DFT results

Task: estimate the DFT-HSE06 result for a 2D slab of HfVS$_{4}$ (uniaxially strained in-plane by -1.6%, normal to a shortest lattice vector).
Answer: maximum atom-resolved spin moment 1.148 Bohr magnetons

Q: What does GLLB-SC give for ZrSi$_{5}$N$_{8}$ (No. 6)?
A: The m$_{h}$* (harmonic average over directions) is 1.439 m_e.

Task: estimate the DFT-PBE result for MgY2Ge2 (P4/mbm).
Answer: volume 22.5 Å³ per atom

Q: What does DFT-PBEsol give for VTiSi (No. 216) (remark: doubtful: the cell is unstable against strain in DFT)?
A: The elastic constant C$_{11}$ is 79.75 GPa, the elastic constant C$_{12}$ is 113.1 GPa and the elastic constant C$_{44}$ is 2.74 GPa.